Simulation summary

Q: What does r2SCAN+rVV10 give for RuBi4Br2 in C2/m?
A: The field gradient Vzz (Ru) is -3.69 ×10²¹ V/m², the field gradient's asymmetry (Ru) is 0.51, the quadrupole coupling size (Ru) is 41.0 MHz and the highest NQR line (Ru) is 11.8 MHz.

Q: What does r2SCAN+rVV10 give for recoil-free γ-ray resonance absorption by neptunium-237 in Tl3UNp2S6 in C2/m, No. 12?
A: The isomer shift against NpAl2 (Np) is 22 mm/s.

Task: estimate the r2SCAN result for Sr2AgZn in Fm-3m.
Answer: electrons per atom (filled shells, Ag 4d) 9.9, band centre from the Fermi level (filled shells, Ag 4d) -4.74 eV, electrons per atom (filled shells, Zn 3d) 10 and band centre from the Fermi level (filled shells, Zn 3d) -7.27 eV

Task: estimate the r2SCAN result for RuPtGaAl in Pmmm.
Answer: interband ε2 (0.5 eV) 15, interband ε2 (0.75 eV) 15, interband ε2 (1 eV) 20, interband ε2 (1.25 eV) 21, interband ε2 (1.5 eV) 15 and interband ε2 (2 eV) 18

Q: What does r2SCAN give for ScMgGaSn in Pmmm, No. 47?
A: The reflectance (450 nm) is 58 %, the reflectance (550 nm) is 64 %, the reflectance (633 nm) is 64 % and the reflectance (650 nm) is 65 %.

Q: What does r2SCAN+rVV10 give for FrGdPo2 in R-3m, No. 166?
A: The net magnetic moment is 0.00 μB per atom.

Q: What does r2SCAN+rVV10 give for KBeInCl4 in P2_1/m, No. 11?
A: The nearest neighbours (Be–Cl) is 2.01 Å, the nearest neighbours (K–Cl) is 3.06 Å and the nearest neighbours (In–Cl) is 3.12 Å.

Q: What does r2SCAN shifted to the HSE06 gap give for SrZn2N2 in C2/m, No. 12?
A: The refractive index at 589 nm (at 36° from c) is 2.72, the refractive index at 589 nm (along b) is 2.76 and the refractive index at 589 nm (at 36° from a) is 2.89.

Task: estimate the r2SCAN result for CaYSi3 in Cmcm, No. 63.
Answer: volume 20.7 Å³ per atom

Task: estimate the r2SCAN+rVV10 result for Cs3Sc2Cl9 in R-3c, No. 167.
Answer: electron density of states mass 11 m_e, effective density of conduction states at 300 K 9.4e+20 per cm³, distance to the next conduction band 0.00 eV, hole mass 2.9 m_e, hole density of states mass 2.4 m_e and effective density of valence states at 300 K 9.5e+19 per cm³

Task: estimate the r2SCAN result for ScNb4S8 in P6_3/mmc, No. 194.
Answer: mean interband ε2 from 800 to 2500 nm 1.9

Task: estimate the r2SCAN result for YScP in I4/mmm, No. 139.
Answer: elastic constant (C11) 146 GPa, elastic constant (C12) 53.1 GPa, elastic constant (C13) 48.8 GPa, elastic constant (C33) 169 GPa, elastic constant (C44) 61.0 GPa and elastic constant (C66) 66.4 GPa

Q: What does r2SCAN give for CoNi2Rh in Ama2, No. 40?
A: The plasma frequency is 5.51 eV, the rms Fermi velocity is 3.77 ×10⁵ m/s, the resistivity times mean free path is 8.00 ×10⁻¹⁶ Ω m², the lowest plasma frequency is 5.36 eV, the highest plasma frequency is 5.69 eV and the resistivity times mean free path along best axis is 7.23 ×10⁻¹⁶ Ω m².

Task: estimate the r2SCAN+rVV10 result for RbAuUSe2S in C2/m, No. 12.
Answer: distance to the next valence band of its spin 0.02 eV

Q: What does r2SCAN give for Ca7Si3N2 in P2/m?
A: The volume is 22.1 Å³ per atom.

Task: estimate the r2SCAN result for Ti2NiAl in P4/mmm.
Answer: states at the Fermi level per eV per atom of its element (Ti 3d) 0.78, states at the Fermi level per eV per atom of its element (Ni 3d) 0.51 and states at the Fermi level per eV per atom of its element (Al 3p) 0.12

Task: estimate the r2SCAN+rVV10 result for K6HgO2 in P-31m, No. 162.
Answer: reflectance (450 nm) 12 %, reflectance (550 nm) 17 %, reflectance (633 nm) 22 % and reflectance (650 nm) 21 %

Task: estimate the r2SCAN+U result for Rb3UCl6 in P2_1/c, No. 14.
Answer: magnetisation 0.097 T

Task: estimate the r2SCAN result for Cu7Ag in C2/m, No. 12.
Answer: unscreened plasma energy of free electrons 8.71 eV, plasmonic quality −ε1/ε2 at 633 nm 1.4, sunlight absorbed by an opaque piece 18 %, daylight through a 10 nm film 41 % and mean interband ε2 from 800 to 2500 nm 2.5

Q: What does r2SCAN give for Fe3Zn5 in Cmmm, No. 65?
A: The magnetisation is 0.83 T and the spin polarisation at Fermi level is -12 %.

Q: What does r2SCAN give for La4AgCu6S10 in P-1?
A: The shear modulus is 29.1 GPa, the Young's modulus is 77.2 GPa, the Poisson ratio is 0.33, the density is 5.50 g/cm³, the hydrostatic bulk modulus is 73.4 GPa and the universal anisotropy index is 0.65.

Task: estimate the r2SCAN+rVV10 result for Sr5SnTe6 in C2/m.
Answer: nearest neighbours (Sn–Te) 3.25 Å and nearest neighbours (Sr–Te) 3.31 Å

Task: estimate the r2SCAN result for Mg3NF3 in Pm-3m.
Answer: mean Bader charge (Mg) 1.75 e, mean Bader charge (N) -2.40 e and mean Bader charge (F) -0.94 e

Task: estimate the r2SCAN result for LaPd2Sb2 in P4/nmm, No. 129.
Answer: states at Fermi level with spin-orbit coupling 0.35 per eV per atom